When an O atom (bonded to 3 Ga; 2.66 Å from the defect) at an O vacancy (charge 0; the missing O was bonded to 3 Ga; nearest metals Ga at 1.3 Å, Ga at 1.4 Å, Ga at 3.0 Å, Ga at 3.2 Å and Ga at 3.5 Å) in a-GaZnO (Ga:Zn = 5:1) is calculated with r²SCAN (remark: not checked against measurements; a learned potential made the glass; includes a lasting rearrangement of the glass; with the core hole its sign may differ), the initial-state O 1s core-level binding energy shift relative to the O average in the defect-free film is 0.95 eV and the O 1s binding energy shift without final-state effects, relative to the same atom in the absence of the defect is -0.29 eV. When an O atom (bonded to 4 In; 3.33 Å from the defect) at interstitial H (charge +1; as a hydroxyl; nearest metals Zn at 2.4 Å, In at 2.6 Å, In at 2.8 Å, In at 2.9 Å and In at 3.0 Å) in a-InZnO (In:Zn = 2:1) is calculated with r²SCAN (remark: not checked against measurements; a learned potential made the glass; the structure isn't a minimum in HSE06; without the cell's charged background, about 0.2 eV higher per unit of positive charge; with the core hole its sign may differ), the initial-state O 1s core-level binding energy shift relative to the O average in the defect-free film is 0.45 eV and the O 1s binding energy shift without final-state effects, relative to the same atom in the absence of the defect is 0.04 eV.